rhombohedral BaPtH2 [R-3m] | PET-MAD-S 1.6 (machine-learned potential) | bulk modulus K: 36 GPa
tetragonal Ga2AlPAs2 [I-4m2] | PET-OMat-S (machine-learned potential) | bulk modulus K: 66 GPa
rhombohedral ZnCdSn2O6 [R3] | PBEsol | bulk modulus K: 174 GPa
tetragonal CdSc2ZrO [P4/mmm] | MACE-MPA-0 (machine-learned potential) | bulk modulus K: 102 GPa
hexagonal Rb3AgTe [P6_3/m] | HSE12s | bulk modulus K: 12 GPa
rhombohedral Lu2Al2GaN5 [R-3m] | PBE0 | bulk modulus K: 222 GPa
InFeCl6 [P-1] | PBEsol | bulk modulus K: 29 GPa
orthorhombic Al2Sn2Se3S [Fmm2] | PBEsol | bulk modulus K: 40 GPa
tetragonal KMg4Bi3 [P4/mmm] | PET-MAD-S 1.6+D3(BJ) (machine-learned potential) | bulk modulus K: 23 GPa
monoclinic Ag2SiO3 [P2_1/c] | PBEsol | bulk modulus K: 69 GPa
Ir2AgZn4 [Cmmm] | PBEsol | bulk modulus K: 164 GPa
trigonal Ru3Cu2Ag [P3m1] | PBEsol | bulk modulus K: 220 GPa
Ba2WO4 [I4/mmm] | SevenNet-l3i5 (machine-learned potential) (remark: doubtful: it relaxed to a cell whose proportions differ from the given one's by over 8%) | bulk modulus K: 84 GPa
Fe [Fm-3m] | PET-OMAD-S (machine-learned potential) | bulk modulus K: 300 GPa; vs lab value: Fe (α, Im-3m): bulk modulus = 170 GPa
cubic Cr2Rh [Fd-3m] | HSE06 | bulk modulus K: 286 GPa
cubic HfAuCu4 [F-43m] | PET-OMat-S (machine-learned potential) | bulk modulus K: 145 GPa
orthorhombic Ti5Ru [Cmmm] | PBEsol | bulk modulus K: 141 GPa
SrInAlTeSe3 [Aem2] | PET-MAD-S 1.6 (machine-learned potential) | bulk modulus K: 29 GPa
rhombohedral Li2AgBiI6 [R3] | PBEsol | bulk modulus K: 17 GPa
orthorhombic EuScZn4 [Pmmm] | HSE06 | bulk modulus K: 50 GPa
monoclinic SrMg3SnN4 [Cm] | SevenNet-0 (machine-learned potential) | bulk modulus K: 97 GPa
TiB [Cmcm] | PET-OMAD-S (machine-learned potential) | bulk modulus K: 186 GPa
tetragonal PdCuSbO [P4/nmm] | PBEsol | bulk modulus K: 89 GPa
orthorhombic Mg2Al3In3 [C222] | PBEsol | bulk modulus K: 53 GPa
trigonal PdNiAgIn2 [P3m1] | PBEsol | bulk modulus K: 116 GPa
orthorhombic NbTa2Mo3 [Cmm2] | PBEsol | bulk modulus K: 235 GPa
Pt2AuAl [P4/mmm] | PBEsol | bulk modulus K: 224 GPa
rhombohedral LiRuSb2O6 [R3] | SevenNet-l3i5 (machine-learned potential) (remark: doubtful: it relaxed to a cell whose proportions differ from the given one's by over 8%) | bulk modulus K: 71 GPa
tetragonal Cu4Si [I4/m] | HSE06 | bulk modulus K: 138 GPa
hexagonal TiCuGe [P-62m] | PBEsol | bulk modulus K: 150 GPa
Zr3Ti6CN2 [C2/m] | PET-MAD-S 1.6 (machine-learned potential) | bulk modulus K: 131 GPa
Hg2Zn3SeTe4 [R3m] | Stillinger-Weber (force field) | bulk modulus K: 49 GPa